Computed values

Ti₂MoRh intermetallic in P4/mmm, #123
functional: DFT (r2SCAN)
states at the Fermi level per eV per atom of its element (Ti 3d): 0.62
states at the Fermi level per eV per atom of its element (Mo 4d): 1.14
states at the Fermi level per eV per atom of its element (Rh 4d): 0.42